compound, symmetry, case, method, remark, result
Ag2ZnSiS4, Pc, -, "the study of doping limits (r2SCAN+rVV10, against HSE06's band edges)", -, "n-type doping limit below the conduction band minimum 1.24 eV; lowest Fermi level attainable by p-type doping, referenced to the VBM 0.33 eV"
Zn5Ni6La3, #71, -, r2SCAN, -, mean energy for a set of vacant lattice sites 0.87 eV
NdMg2Ga4, Immm, -, r2SCAN, 4f moments left out, magnetic moment per atom 0.0 μ_B/atom
HfLaN2, #166, (10-14)-oriented surface, r2SCAN, -, work function Φ 1.7 eV